DFT results

| formula | symmetry | theory | calculated band gap by G0W0 [eV] |
|---|---|---|---|
| AlGeH3CO3 | R-3 | G0W0@r²SCAN | 7.61 |